DFT results

reactant complex of the gas-phase oxidative addition Ru(dmbd)(CO)2 + SiH2Cl2 → Ru(SiH2Cl)(dmbd)Cl(CO)2, singlet; dmbd: 2,3-dimethylbutadiene by r2SCAN-D4//ωB97X-D3(BJ) (remark: not checked against measurements) → relative enthalpy at 298 K (vs. separated reactants) -121.8 kJ/mol
reactant complex of the gas-phase oxidative addition Rh(MeCp) + SiH2Cl2 → Rh(SiH2Cl)(MeCp)Cl, multiplicity = 3 by ωB97M-V//ωB97X-D3(BJ) (remark: not checked against measurements) → relative enthalpy at 298 K (vs. separated reactants) -127.7 kJ/mol
complex between the products InClF2 and HF of the gas-phase InF3 + HCl protolysis, spin multiplicity 1 by PBE0-D3(BJ)//ωB97X-D3(BJ) (remark: not checked against measurements) → relative enthalpy at 298 K (vs. separated reactants) -120.4 kJ/mol
intermediate in the gas-phase addition of BH3 to MoO2Cl2 to form MoH(O)(BH2O)Cl2, spin multiplicity 1, containing both the breaking and the forming bonds by r2SCAN-D4//ωB97X-D3(BJ) (remark: not checked against measurements) → relative enthalpy at 298 K (vs. separated reactants) -89.9 kJ/mol
reactant complex of the gas-phase reaction Hf(CH3O)(MeCp)2(CH3) + cyclo[OSiH2OSiH2] → Hf(OSiH2OSiH2OCH3)(MeCp)2(CH3), singlet; second reactant: a molecular model of a siloxane ring of two Si; surface modeled: silica by ωB97M-V//ωB97X-D3(BJ) (remark: not checked against measurements) → relative enthalpy at 298 K (vs. separated reactants) -36.5 kJ/mol
product complex in the AlH(SiCl3)(CH3) + SiCl3CH3 silylation channel of the gas-phase AlH(CH3)2 + Si2Cl6 reaction, spin multiplicity 1 by ωB97M-V//ωB97X-D3(BJ) (remark: not checked against measurements) → relative enthalpy at 298 K (vs. separated reactants) -78.0 kJ/mol
the product complex of the gas-phase ligand exchange ZnCl2 + Zn(C2H5)2 → Zn(C2H5)Cl + Zn(C2H5)Cl, singlet by PBE0-D3(BJ)//ωB97X-D3(BJ) (remark: not checked against measurements) → relative enthalpy at 298 K (vs. separated reactants) -118.7 kJ/mol
pre-reaction complex of the gas-phase protolysis ZnCl2 + HCOOH → Zn(HCOO)Cl + HCl, spin multiplicity 1 by PW6B95-D3(BJ)//ωB97X-D3(BJ) (remark: not checked against measurements) → relative enthalpy at 298 K (vs. separated reactants) -73.8 kJ/mol
reactant complex of the gas-phase reaction Hf(CH3O)(MeCp)2(CH3) + Si(OH)(NH2)3 → Hf(OSi(NH2)3)(MeCp)2(CH3) + CH3OH, singlet; second reactant: a molecular model of a silanol on nitride; surface modeled: silicon nitride by PBE0-D3(BJ)//ωB97X-D3(BJ) (remark: not checked against measurements) → relative enthalpy at 298 K (vs. separated reactants) -40.0 kJ/mol
the product complex of the gas-phase ligand exchange Pt(MeCp)(CH3)3 + AlI3 → Pt(MeCp)(CH3)2I + Al(CH3)I2, singlet by r2SCAN-D4//ωB97X-D3(BJ) (remark: not checked against measurements) → relative enthalpy at 298 K (vs. separated reactants) -75.2 kJ/mol
the reactant complex of the gas-phase reaction CH3CH2OH + SiF(OSiH3)3 → HF + Si(OSiH3)3(OCH2CH3), singlet; second reactant: a molecular model of a fluoride; surface modeled: silica by r2SCAN-D4//ωB97X-D3(BJ) (remark: not checked against measurements) → relative enthalpy at 298 K (vs. separated reactants) -32.7 kJ/mol
pre-reaction complex of the gas-phase protolysis CuCl + HCOOH → Cu(HCOO) + HCl, spin multiplicity 1 by ωB97M-V//ωB97X-D3(BJ) (remark: not checked against measurements) → relative enthalpy at 298 K (vs. separated reactants) -116.4 kJ/mol